Simulation summary

| Compound | Case | Method | Remark | ΔBE(Ga 2p) relative to the Ga mean in the defect-free film [eV] |
|---|---|---|---|---|
| amorphous InGaZnO4 with a low mass density of 4.75 g cm⁻³ | Ga atom (neighbours O at 1.83, 1.84 and 1.85 Å; H at 1.59 Å; nearest metal Zn at 2.96 Å; 1.59 Å from the defect) at an O vacancy holding one H (charge -1; as H on metal; the missing O was bonded to 1 In, 2 Ga and 1 Zn; nearest metals Ga at 1.9 Å, Ga at 2.2 Å, In at 2.3 Å, Ga at 2.9 Å and Zn at 3.0 Å) | LAK ΔSCF on r2SCAN geometries | not checked against measurements; a learned potential made the glass; metals trap two of the electrons, and in HSE06 such forms are almost never as stable as charge +1; without the cell's charged background, about 0.2 eV higher per unit of positive charge | -0.36 |